Task: estimate the HSE06 result for the Bi–vacancy pair (E center) (Bi_Si–V_Si) in diamond cubic elemental silicon (charge 0, spin 1/2, about Cs symmetry, nucleus: Si with 4 Si at 2.36 Å, 6.66 Å from the atom with the most spin) (remark: the ground state is unsure; may be spin-contaminated).
Answer: spin density integrated over the atom's Voronoi cell -0.032 electrons, s contribution to the site's PAW-sphere spin magnetisation -0.003 electrons, net p-electron spin within the atom's projector augmented-wave sphere -0.012 electrons and d-projected spin magnetization within the atom's PAW sphere -0.001 electrons

Q: What does r2SCAN on HSE06 geometries give for Ir replacing Ga in β-gallium sesquioxide in C2/m, No. 12 (charge +2, spin 1, on the Ga site with 6 O at a mean 2.00 Å, about Cs symmetry, nucleus: Ir with 6 O at 1.91 to 2.01 Å, part of the defect and with the most spin)?
A: The spin density integrated over the atom's Voronoi cell is 1.107 electrons.

Task: estimate the PBEsol on HSE06 geometries result for Mn replacing Si in 3C-carborundum in F-43m, No. 216 (3C polytype, charge 0, spin 3/2, about Cs symmetry, nucleus: Si with 4 C at 1.87 to 1.89 Å, 3.12 Å from the atom with the most spin, mean of 2 alike).
Answer: spin density integrated over the atom's Voronoi cell 0.024 electrons

Q: What does r2SCAN on HSE06 geometries give for Be replacing Hf in m-hafnium(IV) oxide (charge -1, spin 1/2, about C1 symmetry, nucleus: Hf with 7 O at 2.03 to 2.24 Å, 2.24 Å from the atom with the most spin) (remark: this charge is never the stable one)?
A: The spin density integrated over the atom's Voronoi cell is -0.006 electrons.

Task: estimate the PBEsol on HSE06 geometries result for Ru replacing Ti in rutile titanium(IV) oxide in P4_2/mnm, No. 136 (charge +2, spin 1, about C2 symmetry, nucleus: Ti with 6 O at 1.89 to 2.13 Å, 3.66 Å from the atom with the most spin, mean of 2 alike).
Answer: spin density integrated over the atom's Voronoi cell 0.010 electrons

Q: What does r2SCAN on HSE06 geometries give for Tc replacing Sn in rutile tin(IV) oxide in P4_2/mnm, No. 136 (charge 0, spin 3/2, about D2h symmetry, nucleus: Sn with 6 O at 2.06 to 2.07 Å, 3.71 Å from the atom with the most spin, mean of 4 alike, the higher in isotropic coupling's size of 2 such)?
A: The spin density integrated over the atom's Voronoi cell is 0.004 electrons.

Q: What does r2SCAN on HSE06 geometries give for W on C's site in C in Fd-3m (charge 0, spin 1, about Td symmetry, nucleus: C with 4 C at 1.53 to 1.55 Å, 4.38 Å from the atom with the most spin, mean of 12 alike)?
A: The spin density integrated over the atom's Voronoi cell is 0.001 electrons.

Task: estimate the PBEsol on HSE06 geometries result for antisite In on the P sublattice in zinc-blende indium monophosphide in F-43m, No. 216 (charge 0, spin 1, about C3v symmetry, nucleus: P with 4 In at 2.55 to 2.56 Å, 8.37 Å from the atom with the most spin, mean of 6 alike).
Answer: spin density integrated over the atom's Voronoi cell 0.021 electrons

Q: What does DD-PBE0 on HSE06 geometries give for a N-vacancy complex (N_Ge–V_Ge) in germanium-I (at the measured lattice, charge -2, spin 1/2, about Cs symmetry, nucleus: Ge with 4 Ge at 2.46 to 2.50 Å, 4.44 Å from the atom with the most spin, mean of 2 alike) (remark: probably depends on the cell's size; sensitive to the k-mesh)?
A: The spin density integrated over the atom's Voronoi cell is 0.015 electrons.

Q: What does HSE06 give for the N-Si pair (N_O–Si_La) in hexagonal lanthanum sesquioxide (charge +3, spin 1/2, on the O site with 4 La at a mean 2.39 Å, about C1 symmetry, nucleus: La with 6 O at 2.30 to 2.71 Å and 1 N at 2.71 Å, 2.71 Å from the atom with the most spin)?
A: The spin density integrated over the atom's Voronoi cell is 0.002 electrons.

Q: What does r2SCAN on HSE06 geometries give for the Ca-N pair (Ca_Y–N_O) in C-type yttrium sesquioxide (charge -1, spin 1/2, on the Y site with 6 O at a mean 2.28 Å, about C1 symmetry, nucleus: Y with 5 O at 2.25 to 2.37 Å and 1 N at 2.30 Å, 2.3 Å from the atom with the most spin)?
A: The spin density integrated over the atom's Voronoi cell is -0.004 electrons.

Q: What does DD-PBE0 on HSE06 geometries give for Ni replacing Si in zinc-blende Si0.5Ge0.5 (an ordered alloy, charge -1, spin 1/2, about Cs symmetry, nucleus: Ni with 4 Ge at 2.29 to 2.35 Å, part of the defect and with the most spin) (remark: not the lowest state that a search found; not HSE06's ground state)?
A: The spin density integrated over the atom's Voronoi cell is 0.478 electrons.

Task: estimate the PBEsol on HSE06 geometries result for the Mn-Li pair (Mn_Ga–Li_i) in wurtzite gallium mononitride in P6_3mc, No. 186 (charge +1, spin 2, about C1 symmetry, nucleus: Ga with 4 N at 1.93 to 1.96 Å, 3.01 Å from the atom with the most spin).
Answer: spin density integrated over the atom's Voronoi cell 0.012 electrons

Q: What does PBEsol on HSE06 geometries give for the Ti-vacancy pair (Ti_Hf–V_Hf) in HfSiO4 (hafnium(IV) silicate) in I4_1/amd, No. 141 (charge -1, spin 1/2, about C1 symmetry, nucleus: Si with 4 O at 1.58 to 1.66 Å, 3.21 Å from the atom with the most spin) (remark: this charge is never the stable one)?
A: The spin density integrated over the atom's Voronoi cell is -0.001 electrons.

Q: What does DD-PBE0 on HSE06 geometries give for Ga on As's site next to a vacancy of As in zinc-blende GaAs in F-43m (charge 0, spin 1/2, about C1 symmetry, nucleus: Ga with 1 Ga at 2.41 Å and 3 As at 2.45 to 2.50 Å, 2.41 Å from the atom with the most spin)?
A: The spin density integrated over the atom's Voronoi cell is 0.020 electrons.

Q: What does DD-PBE0 on HSE06 geometries give for the C-S pair (C_O–S_O) in α-quartz silicon(IV) oxide (charge +1, spin 1/2, about C1 symmetry, nucleus: S with 1 C at 1.76 Å and 2 Si at 2.18 to 2.27 Å, part of the defect, 1.76 Å from the atom with the most spin)?
A: The spin density integrated over the atom's Voronoi cell is 0.082 electrons.

Q: What does PBEsol on HSE06 geometries give for Mg on Al's site next to O on N's site in wurtzite AlN in P63mc (charge +1, spin 1/2, about Cs symmetry, nucleus: Mg with 3 N at 1.98 to 2.21 Å and 1 O at 2.02 Å, part of the defect, 2.21 Å from the atom with the most spin)?
A: The spin density integrated over the atom's Voronoi cell is 0.019 electrons.

Q: What does PBEsol on HSE06 geometries give for the Ag-Si pair (Ag_Zn–Si_Zn) in wurtzite zinc monoxide (charge +2, spin 1/2, about C1 symmetry, nucleus: Zn with 4 O at 1.96 to 1.98 Å, 3.1 Å from the atom with the most spin)?
A: The spin density integrated over the atom's Voronoi cell is 0.017 electrons.

Q: What does r2SCAN on HSE06 geometries give for Ag replacing Mg in rock-salt magnesium monoxide (charge 0, spin 1/2, about D4h symmetry, nucleus: Ag with 6 O at 2.14 to 2.26 Å, part of the defect and with the most spin)?
A: The spin density integrated over the atom's Voronoi cell is 0.463 electrons.

Task: estimate the PBEsol on HSE06 geometries result for the F-W pair (F_O–W_Hf) in ordered Hf0.5Zr0.5O2 in Pc, No. 7 (polar orthorhombic phase, Hf and Zr in alternate (001) planes, charge 0, spin 3/2, on the O site with 2 Hf and 1 Zr at a mean 2.11 Å, about C1 symmetry, nucleus: F with 1 W at 2.20 Å, 1 Zr at 2.28 Å, 1 Hf at 2.32 Å and 1 O at 2.52 Å, part of the defect, 2.2 Å from the atom with the most spin).
Answer: spin density integrated over the atom's Voronoi cell 0.078 electrons

Q: What does PBEsol on HSE06 geometries give for the Si-O pair (Si_Zr–O_i) in monoclinic zirconium(IV) oxide (charge +1, spin 1/2, about C1 symmetry, nucleus: Si with 6 O at 1.73 to 1.87 Å, part of the defect, 1.85 Å from the atom with the most spin)?
A: The spin density integrated over the atom's Voronoi cell is -0.005 electrons.

Task: estimate the PBEsol on HSE06 geometries result for Ir replacing Ti in antiferrodistortive strontium titanium trioxide (charge +1, spin 1, about C1 symmetry, nucleus: Ti with 6 O at 1.86 to 2.11 Å, 3.99 Å from the atom with the most spin, mean of 2 alike) (remark: some of the distortion may be the host's own).
Answer: spin density integrated over the atom's Voronoi cell 0.004 electrons